Computed values

DFT-r2SCAN run on CuZnF₄ (Cmmm) finished: formation energy = -2.19 eV per atom
DFT-r2SCAN run on Ti₈WGa₂ (C2/m) finished: formation energy = -0.21 eV per atom